HSE06 predicts that hexagonal TmAgSi in P6̄2m has a carrier concentration n = p in the undoped material at room temperature of 2.3e+20 per cm³, a carrier concentration n = p in the undoped material at 600 K of 2.8e+20 per cm³ and a carrier concentration n = p in the undoped material at 900 K of 3.5e+20 per cm³.
HSE06 predicts that hexagonal SmMgGa in P6̄2m has a carrier concentration n = p in the undoped material at room temperature of 1.7e+20 per cm³, a carrier concentration n = p in the undoped material at 600 K of 2.1e+20 per cm³ and a carrier concentration n = p in the undoped material at 900 K of 2.9e+20 per cm³.
r2SCAN+SOC gives monoclinic BiTeSe in C2/m (remark: The undoped crystal's own electrons and holes change the coefficient by 10 μV/K or more up to 10¹⁹ per cm³ at 600 K and up to 10²⁰ at 900 K, and the second set's often at heavier doping and lower temperature too. Those values hang on the gap, and on giving electrons and holes the same relaxation time. r2SCAN usually makes a gap too narrow. HSE06 gives these bands a gap of 0.33 eV) a carrier concentration n = p in the undoped material at room temperature of 8.6e+16 per cm³, a carrier concentration n = p in the undoped material at 600 K of 5e+18 per cm³ and a carrier concentration n = p in the undoped material at 900 K of 2.9e+19 per cm³.
HSE06+SOC gives monoclinic Ag₂HgSiTeSe₃ in Cm a carrier concentration n = p in the undoped material at 600 K of 1.1e+16 per cm³ and a carrier concentration n = p in the undoped material at 900 K of 3e+17 per cm³.
r2SCAN+SOC gives Pt5InAs in P4/mmm (remark: The undoped crystal's own electrons and holes change the coefficient by 10 μV/K or more up to 10²⁰ per cm³ at 300 K, up to 10²¹ at 600 K and up to 10²¹ at 900 K, and the second set's often at heavier doping and lower temperature too. Those values, of which some even have their sign reversed, hang on the overlap, and on giving electrons and holes the same relaxation time. r2SCAN can close a real gap. HSE06 gives these bands no gap) a carrier concentration n = p in the undoped material at room temperature of 1.2e+21 per cm³, a carrier concentration n = p in the undoped material at 600 K of 1.3e+21 per cm³ and a carrier concentration n = p in the undoped material at 900 K of 1.4e+21 per cm³.
HSE06+SOC gives cubic Si₇C in P4̄3m a carrier concentration n = p in the undoped material at room temperature of 1.3e+17 per cm³, a carrier concentration n = p in the undoped material at 600 K of 2.8e+18 per cm³ and a carrier concentration n = p in the undoped material at 900 K of 1.1e+19 per cm³.
HSE06+SOC predicts that cubic K₂Pb₂O₃ in I2₁3 has a carrier concentration n = p in the undoped material at 900 K of 5e+14 per cm³.
r2SCAN+SOC predicts that Cu2CdGeTeS3 in Cm (remark: The undoped crystal's own electrons and holes change the coefficient by 10 μV/K or more up to 10¹⁸ per cm³ at 600 K and up to 10¹⁹ at 900 K, and the second set's often at heavier doping and lower temperature too. Those values, of which some even have their sign reversed, hang on the gap, and on giving electrons and holes the same relaxation time. r2SCAN usually makes a gap too narrow. HSE06 gives these bands a gap of 1.17 eV) has a carrier concentration n = p in the undoped material at room temperature of 4.6e+14 per cm³, a carrier concentration n = p in the undoped material at 600 K of 2.1e+17 per cm³ and a carrier concentration n = p in the undoped material at 900 K of 2.4e+18 per cm³.
r2SCAN+SOC gives tetragonal DyCuOSe in P4/nmm a carrier concentration n = p in the undoped material at 900 K of 2e+15 per cm³.
HSE06+SOC predicts that monoclinic Ta₃SBr₇ in Cm has a carrier concentration n = p in the undoped material at 900 K of 8.1e+16 per cm³.
HSE06+SOC gives hexagonal NaSrAs in P6̄2m a carrier concentration n = p in the undoped material at 900 K of 1.6e+15 per cm³.
r2SCAN+SOC predicts that Mg3Zr2TiN6 in C2/m (remark: The undoped crystal's own electrons and holes change the coefficient by 10 μV/K or more up to 10¹⁸ per cm³ at 900 K, and the second set's often at heavier doping and lower temperature too. Those values hang on the gap, and on giving electrons and holes the same relaxation time. r2SCAN usually makes a gap too narrow. HSE06 gives these bands a gap of 1.72 eV) has a carrier concentration n = p in the undoped material at 600 K of 2.5e+15 per cm³ and a carrier concentration n = p in the undoped material at 900 K of 2e+17 per cm³.
r2SCAN+SOC predicts that frohbergite (FeTe₂) (remark: The undoped crystal's own electrons and holes change the coefficient by 10 μV/K or more up to 10¹⁹ per cm³ at 600 K and up to 10²⁰ at 900 K, and the second set's often at heavier doping and lower temperature too. Those values hang on the gap, and on giving electrons and holes the same relaxation time. r2SCAN usually makes a gap too narrow) has a carrier concentration n = p in the undoped material at room temperature of 1.2e+16 per cm³, a carrier concentration n = p in the undoped material at 600 K of 2.3e+18 per cm³ and a carrier concentration n = p in the undoped material at 900 K of 2e+19 per cm³.
r2SCAN+SOC gives rhombohedral Ge₃As₂Te₆ in R3m (remark: The undoped crystal's own electrons and holes change the coefficient by 10 μV/K or more up to 10²⁰ per cm³ at 300 K, up to 10²⁰ at 600 K and up to 10²⁰ at 900 K, and the second set's often at heavier doping and lower temperature too. Those values hang on the overlap, and on giving electrons and holes the same relaxation time. r2SCAN can close a real gap. HSE06 gives these bands no gap) a carrier concentration n = p in the undoped material at room temperature of 6.4e+19 per cm³, a carrier concentration n = p in the undoped material at 600 K of 1.1e+20 per cm³ and a carrier concentration n = p in the undoped material at 900 K of 1.9e+20 per cm³.
HSE06+SOC predicts that rhombohedral ScIr₃Si₇ in R3̄c has a carrier concentration n = p in the undoped material at room temperature of 1.8e+19 per cm³, a carrier concentration n = p in the undoped material at 600 K of 3.6e+19 per cm³ and a carrier concentration n = p in the undoped material at 900 K of 6.7e+19 per cm³.
r2SCAN+SOC gives rhombohedral PdPt₃Se₈ in R3̄m (remark: The undoped crystal's own electrons and holes change the coefficient by 10 μV/K or more up to 10²⁰ per cm³ at 300 K, up to 10²⁰ at 600 K and up to 10²¹ at 900 K, and the second set's often at heavier doping and lower temperature too. Those values, of which some even have their sign reversed, hang on the overlap, and on giving electrons and holes the same relaxation time. r2SCAN can close a real gap. HSE06 gives these bands a gap of 0.06 eV) a carrier concentration n = p in the undoped material at room temperature of 7e+19 per cm³, a carrier concentration n = p in the undoped material at 600 K of 1.2e+20 per cm³ and a carrier concentration n = p in the undoped material at 900 K of 2e+20 per cm³.
HSE06+SOC gives orthorhombic PdS2 in Pbca a carrier concentration n = p in the undoped material at 600 K of 2.9e+16 per cm³ and a carrier concentration n = p in the undoped material at 900 K of 8.9e+17 per cm³.
r2SCAN+SOC predicts that tetragonal Ga₂SiTe in I4̄2d (remark: The undoped crystal's own electrons and holes change the coefficient by 10 μV/K or more up to 10¹⁸ per cm³ at 900 K, and the second set's often at heavier doping and lower temperature too. Those values hang on the gap, and on giving electrons and holes the same relaxation time. r2SCAN usually makes a gap too narrow. HSE06 gives these bands a gap of 1.28 eV) has a carrier concentration n = p in the undoped material at 600 K of 4.8e+15 per cm³ and a carrier concentration n = p in the undoped material at 900 K of 2.4e+17 per cm³.
r2SCAN+SOC predicts that hexagonal LiErGe in P6̄2m (remark: The undoped crystal's own electrons and holes change the coefficient by 10 μV/K or more up to 10²⁰ per cm³ at 300 K, up to 10²⁰ at 600 K and up to 10²¹ at 900 K, and the second set's often at heavier doping and lower temperature too. Those values, of which some even have their sign reversed, hang on the overlap, and on giving electrons and holes the same relaxation time. r2SCAN can close a real gap. In the DFT code and without spin-orbit coupling, HSE06 gives these bands no gap) has a carrier concentration n = p in the undoped material at room temperature of 5.2e+19 per cm³, a carrier concentration n = p in the undoped material at 600 K of 9e+19 per cm³ and a carrier concentration n = p in the undoped material at 900 K of 1.5e+20 per cm³.
HSE06+SOC gives orthorhombic Ba₄RhSbO₈ in Cmmm a carrier concentration n = p in the undoped material at 900 K of 3.7e+15 per cm³.
r2SCAN+SOC predicts that MgHfPd2Bi2 in I-42d (remark: The undoped crystal's own electrons and holes change the coefficient by 10 μV/K or more up to 10¹⁹ per cm³ at 300 K, up to 10²⁰ at 600 K and up to 10²⁰ at 900 K, and the second set's often at heavier doping and lower temperature too. Those values hang on the overlap, and on giving electrons and holes the same relaxation time. HSE06 gives these bands no gap) has a carrier concentration n = p in the undoped material at room temperature of 1.2e+19 per cm³, a carrier concentration n = p in the undoped material at 600 K of 4.1e+19 per cm³ and a carrier concentration n = p in the undoped material at 900 K of 9e+19 per cm³.
r2SCAN+SOC gives triclinic Ag₆SeSF₂ in P1 (remark: The undoped crystal's own electrons and holes change the coefficient by 10 μV/K or more up to 10¹⁸ per cm³ at 600 K and up to 10¹⁹ at 900 K, and the second set's often at heavier doping and lower temperature too. Those values, of which some even have their sign reversed, hang on the gap, and on giving electrons and holes the same relaxation time. r2SCAN usually makes a gap too narrow. HSE06 gives these bands a gap of 1.28 eV) a carrier concentration n = p in the undoped material at 600 K of 6.1e+16 per cm³ and a carrier concentration n = p in the undoped material at 900 K of 1.3e+18 per cm³.
r2SCAN+SOC gives monoclinic NaSb in P2₁/c (remark: The undoped crystal's own electrons and holes change the coefficient by 10 μV/K or more up to 10¹⁸ per cm³ at 600 K and up to 10¹⁹ at 900 K, and the second set's often at heavier doping and lower temperature too. Those values, of which some even have their sign reversed, hang on the gap, and on giving electrons and holes the same relaxation time. r2SCAN usually makes a gap too narrow. HSE06 gives these bands a gap of 0.89 eV) a carrier concentration n = p in the undoped material at 600 K of 1.1e+17 per cm³ and a carrier concentration n = p in the undoped material at 900 K of 2.6e+18 per cm³.
r2SCAN+SOC predicts that monoclinic Ba₂SrCa₃Te₆ in C2/m has a carrier concentration n = p in the undoped material at 900 K of 3e+15 per cm³.